{"formula": "triclinic Sr8Si3GeO16", "sg": "P1", "xc": "HSE", "energy of mixing from Sr2SiO4 and Sr2GeO4 in the P21/c structure [meV/atom]": 2.814}
{"formula": "triclinic Sr8SiGe3O16", "sg": "P1", "xc": "GGA-PBEsol", "energy of mixing from Sr2SiO4 and Sr2GeO4 in the P21/c structure [meV/atom]": 2.733}